Calculated properties

| compound | space group | theory | result | expt. |
|---|---|---|---|---|
| Cu2AgTeSe4 | No. 121 | r²SCAN+rVV10 | unscreened plasma energy of the conduction electrons 2.04 eV; minimum unscreened plasma energy over polarizations 1.98 eV; lowest volume plasmon energy Ep 16.43 eV; solar absorptance of an opaque sample 58 %; luminous transmittance T_lum for a 10 nm thin film 37 %; hyperbolic spectral bandwidth Δ(ħω) 0.00 eV | - |
| Rb2N2F | C2/m | r²SCAN shifted to the HSE06 gap | principal refractive index at 589 nm (25° from a) 0.80; refractive index n for 589 nm light polarised normal to (001) 1.61; refractive index at 589 nm in a direction 25° from the b axis 3.64 | - |
| FeRb4S4 | No. 137 | r²SCAN+rVV10 | energy above the convex hull 69 meV atom⁻¹; cohesive energy 3.39 eV atom⁻¹; ρ_calc 3.10 g/cm^3 | - |
| U3K4O10 | No. 65 | r²SCAN+U | conduction-band density-of-states effective mass 27 mₑ; effective density of states in the conduction band at 300 K 3.6e+21 cm⁻³; energy offset of the next same-spin conduction band 0.00 eV; energy offset to the CBM of the other spin channel 0.03 eV; hole density-of-states effective mass 24 mₑ; effective density of states in the valence band at 300 K 2.9e+21 cm⁻³ | - |
| LiBa2Ge3 | Fddd | r²SCAN shifted to the HSE06 gap | static index of refraction (electronic only) 4.87; ion-clamped dielectric constant 23.7; refractive index at 589 nm 3.43; birefringence Δn at long wavelengths 1.740; birefringence at a wavelength of 589 nm 0.166; direct-transition absorption onset at α = 1 × 10⁴ cm⁻¹ 0.28 eV | - |
| C4H6N6O5 | P21 | r²SCAN+SOC | valence-band spin-splitting energy 0.00 meV; spin-splitting energy ΔE (CB) 0.00 meV | - |
| BeTe | No. 216 | r2SCAN | r2SCAN band gap before spin-orbit correction 2.37 eV | band gap = 2.8 eV (zinc blende, 300 K, indirect, optical reflection) |
| AlV4C2S | No. 187 | r2SCAN | optical absorption per unit volume of a small spherical particle in water between 400 and 700 nm 14 μm²/μm³; optical absorption per unit volume of a small spherical particle in water between 700 and 1350 nm 5.6 μm²/μm³ | - |
| Ba2PbTeO6 | C2/m | r2SCAN | tellurium 5s occupation number per atom 0.7; occupied Te 5s band center relative to the valence band maximum -9.74 eV; tellurium 5p occupation number per atom 1.3; occupied Te 5p band center relative to the valence band maximum -5.54 eV; oxygen 2p occupation number per atom 5.2; occupied O 2p band center relative to the valence band maximum -2.67 eV | - |
| Rb2PtO6H6 | No. 148 | r2SCAN | formation enthalpy -1.20 eV atom⁻¹ | - |
| Sn6CuY2 | No. 65 | r2SCAN | Im ε_inter at ħω = 0.5 eV 86; Im ε_inter at ħω = 0.75 eV 71; Im ε_inter at ħω = 1 eV 41; Im ε_inter at ħω = 1.25 eV 35; Im ε_inter at ħω = 1.5 eV 34; Im ε_inter at ħω = 2 eV 24 | - |
| Rh2RuNiLa8 | No. 10 | r2SCAN | ρλ product along the least favorable axis 25.5 ×10⁻¹⁶ Ω m² | - |